Simulation summary

Compound  Space group  Functional  Remark  Alloy formation enthalpy from the Pm-3m parent compounds Ca3NSb and Sr3NSb [meV/atom]
Ca2NSbSr  P4/mmm  PET-OMAD-S (machine-learned potential)  doubtful: the cell and its end members may not have kept one structure  17.29